DFT results

MeCN adsorbed on α-cristobalite SiO2(101) with 4.9 single silanols per nm², coverage 0.61 per nm², intact by r2SCAN+rVV10 -> minimum H-bond length, surface O-H···N (H···acceptor distance) 1.81 Å, largest-magnitude change in C-C bond length on adsorption (signed) -0.005 Å, maximum change in C–H bond length upon adsorption 0.001 Å, maximum change in C–N bond length upon adsorption -0.001 Å